DFT results

FeNi3Rh (Cmcm)
functional: DFT-r2SCAN
saturation magnetisation μ_0M_s: 1.22 T
spin polarization at EF: -65 %

CsAg4Cl7 (Immm)
functional: r2SCAN+rVV10
saturation magnetisation μ_0M_s: 0.031 T
spin polarization at EF: -17 %

La2Zr3Si4 (P21/c)
functional: DFT-r2SCAN
saturation magnetisation μ_0M_s: 0.033 T
spin polarization at EF: -14 %

Pd6PtAu (P4/mmm)
functional: DFT-r2SCAN
saturation magnetisation μ_0M_s: 0.24 T
spin polarization at EF: -64 %